Simulation summary

* Na3MoO3F3 (R3), neutral F vacancy, 30-atom cell, from the pure elements: DFT-LDA (remark: doubtful: it includes the strain energy of another functional's geometry) ΔEf 5.76 eV
* ordered Cs₀.₅Rb₀.₅ZnP (P3̄m1, no. 164), K at the Cs position, site fraction 1/4: HSE (remark: doubtful: it includes the strain energy of another functional's geometry) substitutional energy -0.01 eV
* TiMnInS₃ (Cmcm, no. 63), neutral Mn antisite on the Ti site, 36-atom host supercell: PBEsol+DMFT (remark: not the ground state) largest long-lived d-shell local moment in the paramagnetic state 4.362 μB, largest instantaneous d-shell magnetic moment 4.420 μB
* Ag3Al, (11-20) film, about 9 Å thick, with Mg for the outermost Ag: GGA-PBEsol workfunction 3.29 eV